Computed values

## LuMoO$_{4}$Br [P$\bar{1}$], -0.8% uniaxial strain along [001]
PBEsol results
remark: without LO-TO splitting
highest zone-center phonon: 945 cm⁻¹

## Ba$_{3}$SrNb$_{2}$O$_{9}$ [P$\bar{3}$m1]
PBEsol results
remark: without LO-TO splitting
highest zone-center phonon: 820 cm⁻¹

## Pt6AuSb [Fm-3m]
SG4 results
remark: without LO-TO splitting
highest zone-center phonon: 185 cm⁻¹

## Mg$_{3}$Zr [P4/mmm]
r²SCAN results
remark: without LO-TO splitting
highest zone-center phonon: 269 cm⁻¹